First-principles data

r²SCAN+rVV10//rev-vdW-DF2 predicts that the Ir(C₂H₄)₂(acetylacetonato) complex on Ir(111) pre-dosed with 7.4 O per nm² (1.61 nm² cell, acac: acetylacetonate) (remark: the same calculation in rev-vdW-DF2 missed its lab check on clean surfaces) has an E_ads (negative if bound) of -2.29 eV.
RPBE//rev-vdW-DF2 predicts that Ti(C₆H₆)₂ adsorbed on the Si-terminated C54-TiSi₂(111) surface precovered with 8.8 Si atoms/nm² (cell cross-section 1.82 nm^2) (remark: the same calculation in rev-vdW-DF2 missed its lab check on clean surfaces; the search may have missed a lower arrangement of the layer) has an E_ads (negative if bound) of -0.53 eV and a ΔΔE_ads vs. clean surface (positive = weaker binding) of -0.77 eV.
RPBE//rev-vdW-DF2 predicts that Al(C2H5)F2 adsorbed on Al-terminated D023-ZrAl3(110) (remark: the same calculation in rev-vdW-DF2 missed its lab check) has an E_ads (negative if bound) of -1.29 eV and a formation energy relative to Al(s), CH₄(g), HF(g) and H₂(g) of -2.24 eV.
optB88-vdW//rev-vdW-DF2 gives SiH₃OCH(CH₃)₂ adsorbed on the Si/Ti-terminated Ti₅Si₃(0001) surface (remark: the same calculation in rev-vdW-DF2 missed its lab check; the program warned about an electronic state) an E_ads (negative if bound) of -2.93 eV and an E_f (vs. CH₄(g), H₂O(g), SiH₄(g), H₂(g)) of -1.56 eV.